First-principles data

Within r²SCAN+rVV10, the reaction O(surface) + F2(g) → 2 F(surface) + 1/2 O2(g) on α-cristobalite SiO2(101) with 4.9 F per nm², after replacing 1.2 O per nm² by 2 F each (1.63 nm² cell) (remark: not checked against measurements) is found to have a ΔEr averaged over coverage from 0 to this value of -4.01 eV.

The reaction O(surface) + 2 HCl(g) → 2 Cl(surface) + H2O(g) on previously bare (111) facet of bixbyite-phase Y₂O₃ on which O atoms at an areal density of 1.5 nm⁻² have each been replaced with 2 Cl (1.94 nm² cell) was studied in RPBE//r²SCAN+rVV10 (remark: not checked against measurements), where its ΔEr averaged over coverage from 0 to this value equals -2.89 eV and its mean differential reaction energy over the coverage step from 0.5 per nm² to this coverage equals -2.83 eV.

Within r²SCAN+rVV10, the reaction HF(g) → HF(surface, split or whole) on hydroxylated α-Al2O3(0001), with 15.3 bridging OH per nm², after adsorbing 0.7 HF per nm² (1.37 nm² cell) (remark: not checked against measurements; a rebuilt layer, which a real surface needn't reach) is found to have a ΔEr averaged over coverage from 0 to this value of -1.37 eV.

Within r²SCAN+rVV10, the reaction F(g) → F(surface) on F-covered AlN(101̄0) at a coverage of 4.3 F atoms/nm², starting from the clean surface (0.93 nm² cell) (remark: not checked against measurements; a rebuilt layer, which a real surface needn't reach) is found to have a ΔEr averaged over coverage from 0 to this value of -5.13 eV.

The reaction H(g) → H(surface) on 4H-SiC(0001), with one H on each top Si atom, after adsorbing 6.1 H per nm² (0.98 nm² cell) was studied in HSE06//r²SCAN+rVV10 (remark: r2SCAN+rVV10 missed its lab check on metals; a rebuilt layer, which a real surface needn't reach; on the hexagonally stacked one of this polytype's two terraces), where its ΔEr averaged over coverage from 0 to this value equals -2.08 eV.

Within RPBE//r²SCAN+rVV10, the reaction O(surface) + F2(g) → 2 F(surface) + 1/2 O2(g) on initially clean α-MoO₃(010) surface with 0.8 O atoms per nm² each replaced by 2 F (1.29 nm² cell) (remark: not checked against measurements; the slab may be too thin) is found to have a ΔEr averaged over coverage from 0 to this value of -2.89 eV.

Within RPA@PBEsol//r²SCAN+rVV10, the reaction 1/2 H2(g) → H(surface) on initially bare InP(110), after adsorbing 2.7 H per nm² (1.47 nm² cell) (remark: r2SCAN+rVV10 missed its lab check on metals) is found to have a ΔEr averaged over coverage from 0 to this value of -0.08 eV.

Within rev-vdW-DF2//r²SCAN+rVV10, the reaction N(surface) + 3/2 Cl2(g) → 3 Cl(surface) + 1/2 N2(g) on initially bare β-Si₃N₄(101̄0) surface after substitution of 3 Cl for each of 4.5 N atoms per nm² (1.32 nm² cell) (remark: not checked against measurements; a rebuilt layer, which a real surface needn't reach) is found to have a ΔEr averaged over coverage from 0 to this value of -5.59 eV.